Simulation summary

1. hydrogen-passivated (2×1) reconstruction of the germanium (001) surface, outside the reaction site, reaction SnH3* + H* → SnH2* + H2(g) (elimination from an adsorbed fragment; the group's H leaves with the other site's H) at neighbouring atoms of two dimers in one row (Ge-SnH3 and Ge-H), 2.56 nm² surface cell: transition-state theory on r2SCAN+rVV10 (remark: not checked against measurements) lg(k/s⁻¹) at 300 °C -0.6, lg(k/s⁻¹) at 400 °C 1.6, lg(k/s⁻¹) at 500 °C 3.3
2. (101)-oriented alpha-cristobalite SiO2 with a silanol number of 4.9 OH/nm2 (all single silanols), reaction O-Si(SiCl3)Cl2* + tBuOH → O-Si(SiCl3)Cl(OtBu)* + HCl (co-reactant's ligand exchange; following O-H* + Si2Cl6 → O-Si(SiCl3)Cl2* + HCl; the grafted Si is bonded to one O of the surface; SiCl3 = trichlorosilyl), 1.63 nm² supercell: transition-state theory on HSE06-D3(BJ)//r2SCAN+rVV10 (remark: r2SCAN+rVV10 missed its lab check on barriers; a higher saddle may lie on the way) log10 surface reaction rate constant (s⁻¹, from the adsorbed state, 100 °C) 2.8, log10 surface reaction rate constant (s⁻¹, from the adsorbed state, 200 °C) 4.8, log10 surface reaction rate constant (s⁻¹, from the adsorbed state, 300 °C) 6.1, log10 surface reaction rate constant (s⁻¹, from the adsorbed state, 400 °C) 7.1
3. amorphous Si3N4 with 4.3 F and 4.3 NH per nm², etch step (*N)3SiF + HF(g) + HF(g) → (*N)2SiF2 + *NH + HF(g) (HF breaking the Si-N back bond, with a second HF as the proton's relay), at the Si that starts bonded to F at 1.58, N at 1.73, N at 1.77 and N at 1.80 Å, whose 1.80 Å bond breaks, 1.16 nm² cell: transition-state theory on r2SCAN+rVV10 (remark: this method missed its lab check on barriers; a lower path may exist; its edge-sharing tetrahedra may be unusually reactive; one patch of a glass that a learned potential made; one site of one small amorphous model; the surface is metastable, as it has a lower form) log10 of the elementary-step rate constant in s⁻¹ from the adsorbed state at T = 25 °C -11.0, log10 of the elementary-step rate constant in s⁻¹ from the adsorbed state at T = 250 °C -1.5, log10 of the elementary-step rate constant in s⁻¹ from the adsorbed state at T = 600 °C 3.6
4. otherwise unpassivated Si(001)-(2×1), reaction CH2* → CH* + H* (decomposition of an adsorbed fragment; the group's H moves to a surface Si atom that is two bonds from its site) bridging the two atoms of one dimer (Si and Si), 2.36 nm² surface cell: transition-state theory on r2SCAN+rVV10 (remark: this method missed its lab check on barriers) lg(k/s⁻¹) at 400 °C -1.9, lg(k/s⁻¹) at 600 °C 1.6, lg(k/s⁻¹) at 800 °C 3.8, lg(k/s⁻¹) at 1000 °C 5.3
5. otherwise clean Ge(111)-2×2 with adatoms, reaction I* + H* → HI(g) (recombinative desorption) at an adatom and the nearest rest atom (Ge-I and Sn-H), 1.66 nm² surface cell: transition-state theory on HSE06-D3(BJ)//r2SCAN+rVV10 (remark: r2SCAN+rVV10 missed its lab check on barriers; the products lie above the transition state; the saddle may be that of another motion) lg(k/s⁻¹) at 300 °C 4.1, lg(k/s⁻¹) at 400 °C 5.4, lg(k/s⁻¹) at 500 °C 6.5
6. bare monoclinic HfO2(-111), reaction TiCl3* → TiCl2* + Cl* (further dissociation; following TiCl4 → TiCl3* + Cl*; the grafted Ti is bonded to two O of the surface), 1.31 nm² cell: transition-state theory on ωB97M-V//r2SCAN+rVV10 (remark: not checked against measurements) lg(k/s⁻¹) at 100 °C 11.3, lg(k/s⁻¹) at 200 °C 11.5, lg(k/s⁻¹) at 300 °C 11.7, lg(k/s⁻¹) at 400 °C 11.8
7. monoclinic ZrO2(001) with a bridging hydroxyl coverage of 7.5 OH/nm², reaction O-H* + AlCl3 → O-AlCl2* + HCl (first ligand exchange), 1.07 nm² surface cell: transition-state theory on rev-vdW-DF2//r2SCAN+rVV10 (remark: r2SCAN+rVV10 missed its lab check on barriers; a higher saddle may lie on the way; a lower path may exist) log10 k_ads→TS (k in s⁻¹) at 100 °C 4.5, log10 k_ads→TS (k in s⁻¹) at 200 °C 6.6, log10 k_ads→TS (k in s⁻¹) at 300 °C 7.9, log10 k_ads→TS (k in s⁻¹) at 400 °C 8.8
8. bare (111)B face of GaAs reconstructed with 2×2 periodicity, reaction PH2C(CH3)3(g) → PHC(CH3)3* + H* (dissociative adsorption) at two atoms of one trimer (bare As and bare As), 1.66 nm² surface cell: transition-state theory on ωB97M-V//r2SCAN+rVV10 (remark: r2SCAN+rVV10 missed its lab check on barriers) log10 k_ads→TS (k in s⁻¹) at 400 °C -7.9, log10 k_ads→TS (k in s⁻¹) at 550 °C -4.1, log10 k_ads→TS (k in s⁻¹) at 700 °C -1.4